{"compound": "4H-SiC", "space_group": "P63mc", "system": "B on Si's site next to S on C's site, 4H polytype, charge 0, spin 1/2, on the hexagonal site of C and the hexagonal site of Si, about Cs symmetry, nucleus: C with 4 Si at 1.89 Å, 3.57 Å from the atom with the most spin, mean of 2 alike", "method": "DD-PBE0 on HSE06 geometries", "remark": "the cell is far too small for this state; sensitive to the k-mesh", "¹³C Fermi contact term a [MHz]": 32.0, "anisotropic ¹³C HFC A_aniso (A∥ = A_iso + 2A_aniso) [MHz]": -0.19, "local spin population from Voronoi analysis [electrons]": 0.006}
{"compound": "cubic diamond (carbon)", "system": "substitutional Ni (Ni_C), charge +1, spin 1/2, about C2v symmetry, nucleus: C with 4 C at 1.52 to 1.56 Å, 2.47 Å from the atom with the most spin, mean of 4 alike", "method": "PBEsol on HSE06 geometries", "¹³C Fermi contact term a [MHz]": -6.44, "anisotropic ¹³C HFC A_aniso (A∥ = A_iso + 2A_aniso) [MHz]": 0.76, "local spin population from Voronoi analysis [electrons]": 0.001}